CaMgZnAs2 (P3m1), temperature: 900, bands: hse06, doping: 20 | Boltzmann transport with scattering in proportion to the density of states (r2SCAN's bands fitted to HSE06's, with spin-orbit coupling) | thermoelectric power for 10²⁰ electrons/cm³ at 900 K assuming a relaxation time inversely proportional to the density of states -117 μV K⁻¹ | thermoelectric power for 10²⁰ holes/cm³ at 900 K in the DOS scattering model 143 μV K⁻¹
MgSnP2 (I-42d), temperature: 900, bands: hse06, doping: 20 | Boltzmann transport with scattering in proportion to the density of states (r2SCAN's bands fitted to HSE06's, with spin-orbit coupling) | thermoelectric power for 10²⁰ electrons/cm³ at 900 K assuming a relaxation time inversely proportional to the density of states -41 μV K⁻¹ | thermoelectric power for 10²⁰ holes/cm³ at 900 K in the DOS scattering model 224 μV K⁻¹